DFT results

Q: What does r2SCAN meta-GGA give for an O atom (bonded to 3 In and 1 Zn; 2.97 Å from the defect) at an O vacancy (charge 0; the missing O was bonded to 1 In, 1 Ga and 1 Zn; nearest metals Ga at 1.6 Å, In at 1.8 Å, Zn at 1.9 Å, Zn at 3.1 Å and Zn at 3.1 Å) in low-density a-InGaZnO4 (ρ = 5.53 g/cm³) (remark: not checked against measurements; a learned potential made the glass; includes a lasting rearrangement of the glass; with the core hole its sign may differ)?
A: The initial-state O 1s binding-energy shift (relative to its element's mean in the defect-free film) is -0.21 eV and the initial-state O 1s binding-energy shift (relative to the same atom without the defect) is -0.15 eV.